DFT results

## chalcopyrite magnesium germanium diphosphide
hybrid DFT (HSE06) results
formation energy per atom: -0.39 eV atom⁻¹